Computed values

| Compound | Space group | Theory | Mean atomic volume [Å^3/atom] |
|---|---|---|---|
| Ca3Rh4Sn4 | I-43m, cubic | r²SCAN | 23.1 |
| SrCoGe3 | I4mm | r²SCAN | 18.8 |
| AgHgLu2 | Fm-3m, cubic | PBEsol | 22.3 |
| La3OTi | Pm-3m, cubic | PBEsol | 24.5 |
| As4Pt4Sr3 | Pmmm, orthorhombic | r²SCAN | 21.6 |
| ordered ZrSn0.5Ge1.5 | Pmma, orthorhombic | r²SCAN | 19.4 |
| AlNb2Zn3 | P6_3/mmc, hexagonal | r²SCAN | 14.9 |
| BSbZr2 | P6_3/mmc, hexagonal | r²SCAN | 19.2 |